DFT results

r²SCAN gives Hf3O (#167) an incompressibility of 158 GPa.
r2SCAN+rVV10 gives CaMg4Te5 (#12) an incompressibility of 49 GPa.
r²SCAN predicts that Cu6Ni2Al3GeS12 (#82) has an incompressibility of 86 GPa.
r2SCAN+U predicts that GaMo2O6 (Pc) has an incompressibility of 234 GPa.
r2SCAN+rVV10 gives Pd3Sn2Se2 (#166) an incompressibility of 77 GPa.
r2SCAN+rVV10 predicts that Ni4OsTa3Te4 (#10) has an incompressibility of 62 GPa.
r2SCAN+U predicts that CuNi2O3 (#15) has an incompressibility of 194 GPa.
r²SCAN predicts that Ti6Fe24AlSi17 (#71) has an incompressibility of 261 GPa.